When trigonal PtFeSrO<sub>6</sub> (P312) is calculated with r²SCAN shifted to the HSE06 gap, the refractive index at long wavelengths is 3.57, the electronic permittivity is 13.5, the refractive index at 589 nm is 2.49, the birefringence at long wavelengths is 2.086, the birefringence at 589 nm is 1.686 and the onset of direct absorption at 1 per μm is 0.84 eV.

We ran r2SCAN on 197Au Mössbauer spectroscopy of orthorhombic Au<sub>2</sub>PtNb<sub>2</sub> (Immm) and found that its quadrupole splitting (Au) is -0.37 mm/s, its field gradient Vzz (Au) is -3.25 ×10²¹ V/m² and its field gradient's asymmetry (Au) is 0.61.

When orthorhombic Co<sub>5</sub>Ca<sub>2</sub>C<sub>4</sub> (Fmmm) is calculated with r²SCAN+SOC, the magnetic anisotropy constant is 0.25 MJ/m³ and the magnetic anisotropy energy is 0.037 meV per magnetic atom.

When tetragonal AlPd<sub>6</sub>W (P4/mmm) is calculated with r²SCAN+SOC, the magnetic anisotropy constant is -2.55 MJ/m³ and the magnetic anisotropy energy is -1.9 meV per magnetic atom.

When triclinic C<sub>10</sub>H<sub>16</sub>Br<sub>3</sub>HgN (P-1) is calculated with r²SCAN+rVV10, the field gradient Vzz (Hg) is 30.4 ×10²¹ V/m² and the field gradient's asymmetry (Hg) is 0.60.

When hexagonal TaLiO<sub>2</sub> (P6<sub>3</sub>/mmc) is calculated with r²SCAN+SOC, the undoped carriers of each sign (900 K) is 1.2e+15 per cm³.

We ran r2SCAN on 193Ir Mössbauer spectroscopy of orthorhombic IrSm<sub>3</sub> (Pnma) and found that its quadrupole splitting (Ir) is 3.47 mm/s, its field gradient Vzz (Ir) is 21.1 ×10²¹ V/m² and its field gradient's asymmetry (Ir) is 0.64.

When BiMnCl6 (C2) is calculated with r²SCAN+SOC, the magnetic anisotropy constant is 0.0019 MJ/m³ and the magnetic anisotropy energy is 0.0025 meV per magnetic atom.

When CaMnCoGe2 (I-4m2) is calculated with r²SCAN+SOC, the magnetic anisotropy constant is 0.47 MJ/m³, the magnetic anisotropy energy is 0.13 meV per magnetic atom, the magnetic anisotropy field is 3.8 T, the magnetic hardness parameter is 2.47 and the bound on the energy product is 19 kJ/m³.

When monoclinic CoAgK<sub>2</sub>F<sub>6</sub> (C2/m) is calculated with r²SCAN+U, the volume is 15.0 Å³ per atom.

We ran r2SCAN on cubic AgCu<sub>7</sub> (Fm-3m) and found that its lowest plasmon is 9.52 eV.

When trigonal RbCrS<sub>2</sub>O<sub>8</sub> (P-3) (300 K) is calculated with r²SCAN+U, the median lifetime (heat carriers along the worst direction) is 6.1 ps.

We ran r2SCAN on tetragonal RuBa<sub>3</sub>O<sub>7</sub> (001) (P4/mbm) (terminated by half a plane of O over BaRuO<sub>2</sub>) and found that its work function is 5.56 eV.

We ran r2SCAN on tetragonal Ga<sub>2</sub>Mg<sub>4</sub>Y (P4<sub>2</sub>/mnm) and found that its mean Bader charge (Mg) is 1.19 e.

When orthorhombic CeP (Cmmm) is calculated with r2SCAN, the net moment is 0.00 μB per atom.

We ran HSE06 on the Ge vacancy in trigonal AlGeP (P3m1) (on the 1c lattice site with fractional coordinates 2/3, 1/3, 0.65) (remark: further charges may be stable) and found that its transition level above valence band (0/-1) is 0.75 eV, its transition level below conduction band (0/-1) is 0.53 eV, its transition level above valence band (-1/-2) is 1.20 eV and its transition level below conduction band (-1/-2) is 0.09 eV.

We ran r²SCAN+SOC on orthorhombic Co<sub>6</sub>Mn<sub>5</sub>V (Cmmm) and found that its magnetic anisotropy constant is 0.052 MJ/m³, its magnetic anisotropy energy is 0.0038 meV per magnetic atom, its magnetic anisotropy field is 0.071 T, its magnetic hardness parameter is 0.14 and its bound on the energy product is 100 kJ/m³.

When tetragonal Co<sub>3</sub>Cr (I4/mmm) is calculated with r²SCAN+SOC, the orbital moments (spins along c, Cr) is -0.002 μB and the orbital moments (spins along a, Cr) is -0.002 μB.

We ran r²SCAN+SOC on V2Pd9Cu (P4/mmm) and found that its magnetic anisotropy constant is 0.017 MJ/m³ and its magnetic anisotropy energy is 0.0091 meV per magnetic atom.

We ran r²SCAN+SOC on orthorhombic AuMnAgO<sub>4</sub> (Imma) and found that its orbital moments (spins along b, Mn) is -0.009 μB and its orbital moments (spins along c, Mn) is -0.009 μB.

When P-4m2 AlInAs2(001) [zincblende (100)] on I-42d MgGeP2(001) is calculated with r²SCAN+rVV10 with HSE06 band edges (remark: not checked against measurements), the conduction offset (film less substrate) is -0.14 eV.

We ran HSE06 on electrons in ErIr3B2 (P6/mmm) and found that its Seebeck coefficient at 300 K (doping 1e+18 per cm³) is -4 μV/K, its Seebeck coefficient at 300 K (doping 1e+19 per cm³) is -4 μV/K, its Seebeck coefficient at 300 K (doping 1e+20 per cm³) is -4 μV/K and its Seebeck coefficient at 300 K (doping 1e+21 per cm³) is -4 μV/K.

We ran r²SCAN+U shifted to the HSE06 gap on monoclinic V<sub>2</sub>LaCaO<sub>6</sub> (Pm) and found that its refractive index at 589 nm is 2.39.

We ran r2SCAN on monoclinic Zn<sub>3</sub>Pd<sub>2</sub>Ba<sub>4</sub> (C2/m) and found that its net moment is 0.00 μB per atom.